Calculated properties

crystal & symmetry & method & result \\
\hline
C12H20N2OSi & P2_1 & r2SCAN+rVV10 & average QTAIM atomic volume of N 14.0 Å^3; average QTAIM atomic volume of H 6.7 Å^3; average QTAIM atomic volume of Si 4.1 Å^3; average QTAIM atomic volume of C 9.2 Å^3; average QTAIM atomic volume of O 15.4 Å^3 \\
Zr3TaN2 & Cmcm & r2SCAN & average QTAIM atomic volume of Zr 15.6 Å^3; average QTAIM atomic volume of Ta 22.3 Å^3; average QTAIM atomic volume of N 11.5 Å^3 \\
La2CdIn5 & I4/mmm & r2SCAN & average QTAIM atomic volume of La 23.8 Å^3; average QTAIM atomic volume of Cd 26.0 Å^3; average QTAIM atomic volume of In 28.2 Å^3 \\
Tl3VCl6 & P2_1/c & r2SCAN+U+rVV10 & average QTAIM atomic volume of Tl 30.4 Å^3; average QTAIM atomic volume of V 9.4 Å^3; average QTAIM atomic volume of Cl 29.7 Å^3 \\
La2W2C3 & C2/m & r2SCAN & average QTAIM atomic volume of La 20.7 Å^3; average QTAIM atomic volume of W 17.1 Å^3; average QTAIM atomic volume of C 13.3 Å^3 \\
Ca2Pt4ZnSn3 & P-4m2 & r2SCAN & average QTAIM atomic volume of Ca 14.5 Å^3; average QTAIM atomic volume of Pt 26.7 Å^3; average QTAIM atomic volume of Zn 14.8 Å^3; average QTAIM atomic volume of Sn 20.7 Å^3 \\
Ca6AuBi5 & Cmmm & r2SCAN+rVV10 & average QTAIM atomic volume of Ca 15.3 Å^3; average QTAIM atomic volume of Au 36.7 Å^3; average QTAIM atomic volume of Bi 44.5 Å^3 \\
Ho3InS6 & Pnnm & r2SCAN & average QTAIM atomic volume of Ho 15.1 Å^3; average QTAIM atomic volume of In 14.6 Å^3; average QTAIM atomic volume of S 25.1 Å^3 \\